First-principles data

Formula; Space group; Case; Method; Work function φ [eV]; experiment
(10-11) AsCuGeS surface; No. 160; outermost layer half a plane of Cu, subsurface S; DFT (r2SCAN); 4.95; -
(100) Cu₂HfIn surface; No. 225; outermost layer half a plane of Cu, subsurface HfIn; DFT (r2SCAN); 4.41; -
(101) NdRh₃Si₂ surface; No. 74; outermost layer 2 Si, subsurface NdRh₂; DFT (r2SCAN); 4.31; -
CaMg2Ni9; R-3m; (10-11) surface, ending in half a plane of Ca over Ni; DFT (r2SCAN); 3.35; -
(001) NiSn₆Tm₂ surface; No. 65; outermost layer NiSn₄, subsurface Tm₂Sn₂; DFT (r2SCAN); 4.63; -
(101) Ag₂Zn surface; No. 139; outermost layer Ag, subsurface Zn; DFT (r2SCAN); 4.19; -
V2AlC; R3m; (01-12) surface, ending in V over C, V and Al; DFT (r2SCAN); 3.85; -
Sc5Co4Ni; P4/mmm; (100) surface, ending in Co4Ni over 5 Sc; DFT (r2SCAN); 4.10; -
CrP2; C2/m; (001) surface, ending in P over Cr; DFT (r2SCAN); 5.27; -
(001) CaSb₄V₃ surface; No. 69; outermost layer Ca, subsurface 2 Sb; DFT (r2SCAN); 3.22; -
(010) PdY surface; No. 63; outermost layer Y, subsurface Pd; DFT (r2SCAN); 3.00; -
(100) B₆Gd surface; No. 221; outermost layer Gd, subsurface B; DFT (r2SCAN); 2.48; B6Gd (Pm-3m): work function 2.78 eV (thermionic)